{"compound": "magnesium oxide", "system": "gold at the magnesium position (Au_Mg), net spin 1 μB at charge +2 and 2 μB at charge +1", "method": "DD-r2SCAN", "remark": "the spin is unsure; a lower electronic state was found; such values missed their lab check", "Eem^vert (e⁻ capture, initial q = +2) [eV]": 4.72, "vertical excitation energy from the defect level to the CBM, initial charge state +1 [eV]": 8.01, "vertical transition energy for radiative hole capture, initial charge state +1 [eV]": 0.61, "Franck-Condon photoionization energy for hole release from charge +2 [eV]": 3.90}
{"compound": "4H-SiC", "space_group": "P63mc", "system": "Si on C's site next to interstitial O, on the quasi-cubic site of C, net spin 1 μB at charge +1 and 0 μB at charge 0", "method": "HSE06", "remark": "one charge is never the lowest (negative U); such energies were too low in their lab check", "Eem^vert (e⁻ capture, initial q = +1) [eV]": 1.17, "vertical excitation energy from the defect level to the CBM, initial charge state 0 [eV]": 2.71, "vertical transition energy for radiative hole capture, initial charge state 0 [eV]": 0.43, "Franck-Condon photoionization energy for hole release from charge +1 [eV]": 1.97}